Calculated properties

In3Sc2AlN6 [P31m, no. 157] / r2SCAN meta-GGA (remark: doubtful) / hole conductivity effective mass (directional harmonic mean): 0.656 mₑ
CsSrBr3 [P1] / revPBE+D3(BJ) (remark: doubtful) / hole conductivity effective mass (directional harmonic mean): 1.849 mₑ
YGaAl2N4 [Pmm2, no. 25] / DFT (PBEsol) (remark: doubtful: the gap is so narrow that the bands may be inverted) / hole conductivity effective mass (directional harmonic mean): 0.410 mₑ
CdZn2Al2O6 [R3m, no. 160] / r2SCAN meta-GGA / hole conductivity effective mass (directional harmonic mean): 1.456 mₑ
Cs2CdSnBr2Cl4 [I4/mmm, no. 139] / DFT (PBEsol) / hole conductivity effective mass (directional harmonic mean): 0.471 mₑ
H4MgCdO4, sheet, +1% biaxial strain in its plane / r2SCAN meta-GGA (remark: doubtful) / hole conductivity effective mass (directional harmonic mean): 1.200 mₑ
Li2CaSiO4 [I-42m], at 5 GPa / SCAN / hole conductivity effective mass (directional harmonic mean): 1.918 mₑ
SiC [P3m1], +1.5% biaxial strain in the (10-10) plane / r2SCAN meta-GGA / hole conductivity effective mass (directional harmonic mean): 0.558 mₑ [experiment: unstrained SiC (alpha, wurtzite, P63mc): hole mass 1 m_e (300 K)]
SbTaCl8 [Cmmm, no. 65] / PBE+D3(BJ) / hole conductivity effective mass (directional harmonic mean): 0.838 mₑ
lithium orthotitanate [Cmcm, no. 63], under uniaxial strain of +0.5% in the [001] direction / DFT (PBE) (remark: doubtful) / hole conductivity effective mass (directional harmonic mean): 2.047 mₑ
berlinite (aluminum phosphate) [P3_221, no. 154] / DFT (PBE) (remark: doubtful) / hole conductivity effective mass (directional harmonic mean): 3.804 mₑ
W4S7Se [P3m1, no. 156] / optB88-vdW / hole conductivity effective mass (directional harmonic mean): 0.912 mₑ